Simulation summary

When the (11-20) surface of TiMoC (P3m1) (7.5 Å film) is calculated with PBE, the work function is 3.55 eV.
When a vanadium-on-silicon substitution (site 1 of 2) in α-Si3N4 (1 in 12) is calculated with PBE (remark: doubtful), the largest spin moment on one atom is 0.921 μB.
We ran PET-OMAD-S (machine-learned potential) on monoclinic InGa2AlP4 (Pm, no. 6) and found that its energy of formation is -0.37 eV/atom.
We ran MACE-MPA-0+D3(BJ) (machine-learned potential) on monoclinic LaYTaNbO8 (C2, no. 5) and found that its bulk modulus is 139 GPa.